DFT results

According to r²SCAN-D4//ωB97X-D3(BJ), gaseous CuF(NH2) (name: amidofluorocopper) (remark: not checked against measurements; the double hybrid and the other functionals disagree) has an EA (vertical) of 1.88 eV, an electron affinity (adiabatic) of 2.02 eV and a negative-ion vertical detachment energy of 2.50 eV.

At the ωB97M-V//ωB97X-D3(BJ) level, gaseous Mo(EtCp)(CO) (name: carbonyl(ethylcyclopentadienyl)molybdenum) (remark: not checked against measurements; spin-contaminated) shows an EA (vertical) of 0.53 eV.

According to B2GP-PLYP-D3(BJ)//ωB97X-D3(BJ), gaseous FeI2(CO)2 (name: dicarbonyldiiodoiron) (remark: not checked against measurements; a ground state's spin is unsure; spin-contaminated; probably a little low, as the bonds to iodine come out too short) has an EA (vertical) of 2.14 eV.

According to ωB97M-V//ωB97X-D3(BJ), gaseous PhCHO (name: benzaldehyde) (remark: not checked against measurements) has an EA (vertical) of 0.06 eV and a negative-ion vertical detachment energy of 0.57 eV.

According to PBE0-D3(BJ)//ωB97X-D3(BJ), gaseous Ni(OAc) (name: (acetato)nickel) (remark: not checked against measurements; the double hybrid and the other functionals disagree) has an EA (vertical) of 0.80 eV.

According to CCSD(T)//ωB97X-D3(BJ), gaseous GeFI2 (name: fluorodiiodogermyl radical) (remark: not checked against measurements; probably a little low, as the bonds to iodine come out too short) has an EA (vertical) of 2.99 eV and a negative-ion vertical detachment energy of 4.08 eV.

At the r²SCAN-D4//ωB97X-D3(BJ) level, gaseous Fe(CO)4 (name: tetracarbonyliron) (remark: not checked against measurements; the double hybrid and the other functionals disagree; a ground state's spin is unsure) shows an EA (vertical) of 1.79 eV.

At the B2GP-PLYP-D3(BJ)//ωB97X-D3(BJ) level, gaseous MoCl(NCMe) (name: (acetonitrile)chloromolybdenum) (remark: not checked against measurements; a ground state's spin is unsure; spin-contaminated; an electronic state is unsure) shows an EA (vertical) of 0.23 eV.

According to ωB97M-V//ωB97X-D3(BJ), gaseous Ir(CO)(NO) (name: carbonyl(nitrosyl)iridium) (remark: not checked against measurements) has an EA (vertical) of 1.21 eV.

According to B2GP-PLYP-D3(BJ)//ωB97X-D3(BJ), gaseous MoMeF (name: fluoro(methyl)molybdenum) (remark: not checked against measurements; spin-contaminated) has an EA (vertical) of 0.56 eV.

At the CCSD(T)//ωB97X-D3(BJ) level, gaseous TiI3 (name: titanium triiodide) (remark: not checked against measurements; probably a little low, as the bonds to iodine come out too short) shows an EA (vertical) of 2.00 eV and a negative-ion vertical detachment energy of 2.68 eV.

At the r²SCAN-D4//ωB97X-D3(BJ) level, gaseous VI3 (name: vanadium triiodide) (remark: not checked against measurements; probably a little low, as the bonds to iodine come out too short) shows an EA (vertical) of 2.63 eV and a negative-ion vertical detachment energy of 3.27 eV.

At the PBE0-D3(BJ)//ωB97X-D3(BJ) level, gaseous Ni(EtCp)H (name: (ethylcyclopentadienyl)hydridonickel) (remark: not checked against measurements; the double hybrid and the other functionals disagree) shows an EA (vertical) of 0.89 eV and an electron affinity (adiabatic) of 1.12 eV.

At the CCSD(T)//ωB97X-D3(BJ) level, gaseous B(CF3) (name: (trifluoromethyl)boron) (remark: not checked against measurements) shows an EA (vertical) of 0.75 eV, an electron affinity (adiabatic) of 0.96 eV and a negative-ion vertical detachment energy of 1.15 eV.

According to ωB97M-V//ωB97X-D3(BJ), gaseous AlI (name: aluminium monoiodide) (remark: not checked against measurements) has an EA (vertical) of 0.18 eV, an electron affinity (adiabatic) of 0.35 eV and a negative-ion vertical detachment energy of 0.38 eV.

At the CCSD(T)//ωB97X-D3(BJ) level, gaseous SnHI (name: hydridoiodotin) (remark: not checked against measurements; probably a little low, as the bonds to iodine come out too short) shows an EA (vertical) of 1.40 eV and a negative-ion vertical detachment energy of 1.60 eV.

According to PBE0-D3(BJ)//ωB97X-D3(BJ), gaseous ReO2 (name: rhenium dioxide) (remark: not checked against measurements) has an EA (vertical) of 2.35 eV, an electron affinity (adiabatic) of 2.36 eV and a negative-ion vertical detachment energy of 2.42 eV.

According to B2GP-PLYP-D3(BJ)//ωB97X-D3(BJ), gaseous La(SH) (name: (sulfanyl)lanthanum) (remark: not checked against measurements; spin-contaminated) has an EA (vertical) of 0.73 eV, an electron affinity (adiabatic) of 0.77 eV and a negative-ion vertical detachment energy of 0.84 eV.

At the B2GP-PLYP-D3(BJ)//ωB97X-D3(BJ) level, gaseous Ni(CO)(PF3) (name: carbonyl(trifluorophosphine)nickel) (remark: not checked against measurements; the double hybrid and the other functionals disagree; spin-contaminated) shows an EA (vertical) of -0.83 eV, an electron affinity (adiabatic) of -0.85 eV and a negative-ion vertical detachment energy of -0.45 eV.

At the ωB97M-V//ωB97X-D3(BJ) level, gaseous GeN (name: germanium mononitride) (remark: not checked against measurements; unsure, as CCSD(T) disagrees) shows an EA (vertical) of 2.52 eV, an electron affinity (adiabatic) of 2.61 eV and a negative-ion vertical detachment energy of 2.69 eV.

According to CCSD(T)//ωB97X-D3(BJ), gaseous InI (name: indium monoiodide) (remark: not checked against measurements; probably a little low, as the bonds to iodine come out too short) has an EA (vertical) of 0.50 eV and a negative-ion vertical detachment energy of 0.68 eV.

According to B2GP-PLYP-D3(BJ)//ωB97X-D3(BJ), gaseous CoCl(NH2) (name: amidochlorocobalt) (remark: not checked against measurements; an electronic state is unsure; spin-contaminated) has an EA (vertical) of 1.57 eV and an electron affinity (adiabatic) of 1.62 eV.

At the CCSD(T)//ωB97X-D3(BJ) level, gaseous BF2(OH2) (name: aquadifluoroboron) (remark: not checked against measurements; spin-contaminated) shows an EA (vertical) of 0.23 eV.

At the B2GP-PLYP-D3(BJ)//ωB97X-D3(BJ) level, gaseous GeMeI (name: iodo(methyl)germanium) (remark: not checked against measurements; probably a little low, as the bonds to iodine come out too short) shows an EA (vertical) of 1.04 eV and a negative-ion vertical detachment energy of 1.32 eV.